First-principles data

TiNbRh6Pb4 (Cmmm) by r²SCAN+SOC => density of states within about 0.4 eV of the Fermi energy 0.717 states/eV per atom